{"compound": "Lu4Al2O9", "space_group": "P21/c", "method": "r2SCAN meta-GGA", "shear modulus [GPa]": 76, "Young's modulus [GPa]": 195}
{"compound": "Cu₂MgSiSeS₃", "space_group": "#8", "method": "HSE06 hybrid DFT", "computed least direct gap [eV]": 2.68, "computed band gap with spin-orbit coupling [eV]": 2.67, "density [g/cm³]": 3.74, "energy above competing phases [meV/atom]": 7}
{"compound": "Ca4Te3S", "space_group": "R3m", "system": "temperature: 300, grain: 20", "method": "r2SCAN meta-GGA", "lattice thermal conductivity in its best direction at 300 K by the Boltzmann equation in r2SCAN [W/(m K)]": 2.36, "mean lattice thermal conductivity with one isotope of each element at 300 K by the Boltzmann equation in r2SCAN [W/(m K)]": 1.90, "share of the heat-carrying phonons' scattering that is by four-phonon collisions at 300 K by the Boltzmann equation in r2SCAN [%]": 14.3, "free path beyond which half of the heat is carried at 300 K by the Boltzmann equation in r2SCAN [nm]": 10.8, "lattice thermal conductivity along a at 300 K by the Boltzmann equation in r2SCAN [W/(m K)]": 2.36, "lattice thermal conductivity along b at 300 K by the Boltzmann equation in r2SCAN [W/(m K)]": 2.36}
{"compound": "NdNiRuGe₂", "space_group": "#129", "method": "isotropic Eliashberg theory in r2SCAN", "superconducting temperature by isotropic Eliashberg theory [K]": 0.7}
{"compound": "(101̄)-oriented KLiZn₃O₄ surface", "space_group": "#8", "method": "r2SCAN meta-GGA", "surface energy [J/m2]": 0.82}
{"compound": "AgCuInGaTe4", "space_group": "I-4", "method": "r2SCAN with the gap of HSE06, with independent particles", "highest principal refractive index at 1550 nm": 3.14}
{"compound": "In(SeO₃)(OH)", "space_group": "#2", "method": "HSE06 hybrid DFT", "volume [Å³/atom]": 13.3}
{"compound": "Sb₂O(SO₄)₂", "space_group": "#92", "method": "AMSET (on r2SCAN's bands)", "mobility of electrons in the photodiode [cm²/(V s)]": 1.3, "mobility of holes in the photodiode [cm²/(V s)]": 2.1}
{"compound": "Tm₂SnTe", "space_group": "#141", "method": "r2SCAN+rVV10", "formation energy [eV/atom]": -1.20}
{"compound": "Ca3SnF2", "space_group": "Cmcm", "method": "strained cells' levels (r2SCAN, without spin-orbit coupling)", "electrons' deformation potential [eV]": 1.4}
{"compound": "ScIn₃S₆", "space_group": "#141", "system": "temperature: 300", "method": "Boltzmann equation in r2SCAN", "mean lattice thermal conductivity at 300 K by the Boltzmann equation in r2SCAN [W/(m K)]": 2.24, "mean width of the phonons, as a share of their frequency, at 300 K by the Boltzmann equation in r2SCAN [%]": 2.67, "share of the lattice thermal conductivity that is tunnelling between modes at 300 K by the Boltzmann equation in r2SCAN [%]": 13.25}
{"compound": "NaCu(SO4)F", "space_group": "C2/c", "method": "r2SCAN+U+rVV10", "formation energy [eV/atom]": -1.77}
{"compound": "Ca2FeIrO6", "space_group": "P21/c", "system": "(011) surface", "method": "r2SCAN meta-GGA", "surface energy [J/m2]": 1.40}
{"compound": "Cu₆MnNbSe₈", "space_group": "#216", "method": "r2SCAN meta-GGA", "remark": "without scattering by spins", "lattice thermal conductivity along a at 300 K by the Boltzmann equation in r2SCAN [W/(m K)]": 4.98, "lattice thermal conductivity along b at 300 K by the Boltzmann equation in r2SCAN [W/(m K)]": 4.98, "lattice thermal conductivity along c at 300 K by the Boltzmann equation in r2SCAN [W/(m K)]": 4.98, "mean lattice thermal conductivity with one isotope of each element at 300 K by the Boltzmann equation in r2SCAN [W/(m K)]": 5.04, "lattice thermal conductivity in its best direction at 300 K by the Boltzmann equation in r2SCAN [W/(m K)]": 4.98}
{"compound": "ScVB₄", "space_group": "#191", "method": "r2SCAN meta-GGA", "density [g/cm³]": 4.39, "energy above competing phases [meV/atom]": -32, "cohesive energy [eV/atom]": 6.44, "states at Fermi level [per eV per atom]": 0.21}
{"compound": "(001)-oriented Bi₂Te₂O₅(TeO₃)₂ surface", "space_group": "#14", "method": "r2SCAN meta-GGA", "surface energy [J/m2]": 0.24}
{"compound": "SrPdGa₃", "space_group": "#63", "method": "r2SCAN, from the optical spectrum", "plasma energy of the free electrons [eV]": 4.11}
{"compound": "B-type holmium(III) oxide", "method": "HSE06 hybrid DFT", "remark": "4f levels left out", "computed least direct gap [eV]": 5.84, "computed band gap with spin-orbit coupling [eV]": 5.60, "experimental value": "Ho2O3 (Ia-3): band gap = 5.3 eV"}
{"compound": "(112̄6)-oriented Zr₃N surface", "space_group": "#167", "method": "r2SCAN meta-GGA", "surface energy [J/m2]": 2.02}
{"compound": "Hf2ZnAl3", "space_group": "R-3m", "method": "r2SCAN, with independent particles", "film's extinction coefficient k at 193 nm": 2.61, "film's refractive index n at 193 nm": 1.38, "thickness for an optical density of 3 at 193 nm [nm]": 42}
{"compound": "Co₆InGa₅", "space_group": "#164", "method": "r2SCAN meta-GGA", "volume [Å³/atom]": 12.2}
{"compound": "Cs₂Mg₃Te₄", "space_group": "#72", "method": "r2SCAN meta-GGA", "bulk modulus [GPa]": 18}
{"compound": "yttrium(III) sulfide (Y₂S₃)", "space_group": "#167", "method": "r2SCAN meta-GGA", "shear modulus [GPa]": 29, "Young's modulus [GPa]": 76}
{"compound": "Fe₄Al", "space_group": "#87", "method": "r2SCAN meta-GGA", "net magnetic moment [μB/atom]": 1.97}